DFT results

PBE+D3(BJ) run on Sn2TeSSe2 in Cm, 1/1 superlattice finished: average nearest-neighbor distance around S (CN = 3) = 2.652 Å, average nearest-neighbor distance around Te (CN = 3) = 2.900 Å
PBE+D3(BJ) run on ZrSnSe2S2 in P2/m, 2/2 superlattice finished: average nearest-neighbor distance around S (CN = 3) = 2.594 Å, average nearest-neighbor distance around Se (CN = 3) = 2.704 Å
r2SCAN+D3(BJ) run on NbMoS4 in Cm finished: average nearest-neighbor distance around S (CN = 3) = 2.432 Å
rev-vdW-DF2 run on SnGeSSe in Pm finished: average nearest-neighbor distance around S (CN = 3) = 2.579 Å
DFT-r2SCAN run on ZrWSn2Se4S4 in P2, 2 + 2 superlattice finished: average nearest-neighbor distance around S (CN = 3) = 2.557 Å, average nearest-neighbor distance around Se (CN = 3) = 2.696 Å
rev-vdW-DF2 run on SnGe3TeSe2S in Pm, 1/1 superlattice finished: average nearest-neighbor distance around S (CN = 3) = 2.606 Å, average nearest-neighbor distance around Te (CN = 3) = 2.769 Å